DFT results

We ran revPBE on Ti₃Pb₂BaO₉ (space group P3m1, #156) (remark: doubtful: the cell and its end members may not have kept one structure) and found that its energy of mixing from BaTiO3 and PbTiO3 in the R3m structure is 1.618 meV/atom.